Computed values

* nitric acid monohydrate in Pna2<sub>1</sub>, #33: BSE on r2SCAN X-ray linear dichroism (XLD) at the nitrogen K edge 16.11 Mb, BSE core-exciton binding energy of the first N K-edge peak 7.1 eV
* γ-silicon nitride: BSE on r2SCAN X-ray linear dichroism (XLD) at the nitrogen K edge 0.00 Mb, BSE core-exciton binding energy of the first N K-edge peak -1.8 eV